At the transition-state theory on r²SCAN+rVV10 (no better than guessing on published processes) level, the initial uptake of Ge2H6 with no inhibitor on bare Si(100), with buckled dimers (p(2×2)) versus amorphous Si3N4 with 4.3 NH2 and 4.3 NH per nm² (P_prec = 10 Pa) (remark: this method missed its lab check on sticking probabilities; first steps on ideal surfaces, not a film's selectivity; one patch of a glass that a learned potential made; the limits are for a further step that takes 1 s or no time; the slab has a lower form; this approach missed its lab check on selectivity) shows a decadic logarithm of the rate of uptake on adsorbate-free Si normalised to that on Si3N4 (lower bound, 400 °C) of 5.9, a decadic logarithm of the rate of uptake on adsorbate-free Si normalised to that on Si3N4 (lower bound, 500 °C) of 5.3, a decadic logarithm of the rate of uptake on adsorbate-free Si normalised to that on Si3N4 (lower bound, 600 °C) of 3.8, an upper limit of log10 selectivity (ratio of uptake rates) for bare Si over Si3N4 at 400 °C of 11.7, an upper limit of log10 selectivity (ratio of uptake rates) for bare Si over Si3N4 at 500 °C of 10.4 and an upper limit of log10 selectivity (ratio of uptake rates) for bare Si over Si3N4 at 600 °C of 9.6.